{"formula": "Rh2S3 (0001)", "sg": "R-3c, rhombohedral", "case": "film thickness 5.3 Å", "xc": "LAK", "E_vac − E_CBM [eV]": 5.02}
{"formula": "CoIn2Na3O6 (010)", "sg": "C2/m, monoclinic", "case": "film thickness 4.7 Å", "xc": "r2SCAN", "E_vac − E_CBM [eV]": 3.02}
{"formula": "Al5GaN6 (10-10)", "sg": "P31m, trigonal", "case": "film thickness 4.7 Å", "xc": "HSE06@PBE", "E_vac − E_CBM [eV]": 3.17}
{"formula": "beta-Sn3N4", "sg": "P63/m", "case": "(0001) surface, 8.6 Å film", "xc": "PBE+D3(BJ)", "E_vac − E_CBM [eV]": 5.77}
{"formula": "w-BN (10-10)", "case": "film thickness 6.6 Å", "xc": "HSE06", "E_vac − E_CBM [eV]": 0.92, "lab value": "BN (cubic, F-43m): electron affinity = -0.3 eV"}
{"formula": "SnGeO4 (100)", "sg": "Cmmm, orthorhombic", "case": "film thickness 6.5 Å", "xc": "PBEsol", "E_vac − E_CBM [eV]": 7.02}
{"formula": "galena (PbS)", "sg": "Fm-3m, cubic", "case": "(001) surface plane, film thickness 5.9 Å", "xc": "PBEsol", "E_vac − E_CBM [eV]": 2.89, "lab value": "PbS (Fm-3m): electron affinity = 4.6 eV (300 K)"}
{"formula": "CrCl3", "case": "2D slab", "xc": "SCAN", "E_vac − E_CBM [eV]": 4.40}
{"formula": "SnMg2SiN4 (100)", "sg": "I-4, tetragonal", "case": "film thickness 9.5 Å", "xc": "PBE", "E_vac − E_CBM [eV]": 5.30}
{"formula": "GaSc2N3 (010)", "sg": "Immm, orthorhombic", "case": "film thickness 9.0 Å", "xc": "PBE", "E_vac − E_CBM [eV]": 3.09}
{"formula": "Al3NPAs (11-20)", "sg": "P3m1, trigonal", "case": "film thickness 5.5 Å", "xc": "r2SCAN", "E_vac − E_CBM [eV]": 4.46}
{"formula": "2H-SiC (10-10)", "case": "8.0-Å-thick slab passivated with hydrogen", "xc": "PBEsol", "E_vac − E_CBM [eV]": 2.16}
{"formula": "BiTeI", "sg": "P63mc, hexagonal", "case": "2D slab, 1-layer slab", "xc": "PBE+D3(BJ)", "remark": "doubtful", "E_vac − E_CBM [eV]": 3.92}
{"formula": "MoWSe4", "sg": "C2/m, monoclinic", "case": "2D slab, 1-layer slab", "xc": "optB88-vdW", "E_vac − E_CBM [eV]": 3.84}
{"formula": "BiInPBr", "case": "2D slab, +2% in-plane biaxial strain", "xc": "PBEsol", "remark": "doubtful", "E_vac − E_CBM [eV]": 4.83}
{"formula": "6R-PbI2", "case": "2D slab, 4 layers thick", "xc": "rev-vdW-DF2", "E_vac − E_CBM [eV]": 4.06}
{"formula": "cubic ZrOS (001)", "case": "film thickness 8.5 Å", "xc": "HSE06@PBE", "E_vac − E_CBM [eV]": 2.17}
{"formula": "GaSb-I (110)", "case": "film thickness 6.5 Å", "xc": "PBEsol+D3(BJ)", "E_vac − E_CBM [eV]": 4.46, "lab value": "electron affinity = 4.06 eV (single crystal, (110) face, photoelectric threshold minus gap)"}
{"formula": "Sn2STe", "sg": "Cm", "case": "(010) surface, 8.5 Å film", "xc": "LDA", "E_vac − E_CBM [eV]": 3.97}
{"formula": "BiSb3Te6 (010)", "sg": "Cm, monoclinic", "case": "film thickness 4.3 Å", "xc": "PBEsol", "E_vac − E_CBM [eV]": 4.06}
{"formula": "Si", "sg": "Ia-3", "case": "(001) surface, 6.7 Å film, hydrogen-capped", "xc": "HSE03", "E_vac − E_CBM [eV]": 3.42}
{"formula": "Ge5Si2C", "sg": "P3m1", "case": "(11-20) surface, 7.5 Å film", "xc": "r2SCAN", "E_vac − E_CBM [eV]": 4.53}
{"formula": "GaInO3 (0001)", "sg": "R-3, rhombohedral", "case": "film thickness 4.7 Å", "xc": "HSE06@PBE", "E_vac − E_CBM [eV]": 3.52}
{"formula": "Bi4S3Te3 (010)", "sg": "Cm, monoclinic", "case": "film thickness 4.2 Å", "xc": "PBEsol", "E_vac − E_CBM [eV]": 3.51}